Calculated properties

When RbPrSe2 (R-3m) (at 1.5 GPa) is calculated with HSE06 hybrid DFT, the theoretical band-gap energy is 0.00 eV.
When Te2O3F2 (P-1) is calculated with r²SCAN+D3(BJ), the theoretical band-gap energy is 3.82 eV.
When Ti2ZrMoS8 (P2/m) (-2.25% uniaxial strain along [100]) is calculated with DFT-LDA, the theoretical band-gap energy is 0.00 eV.
When Ta5Hf3N8 (Amm2) is calculated with r²SCAN+SOC, the theoretical band-gap energy is 0.00 eV.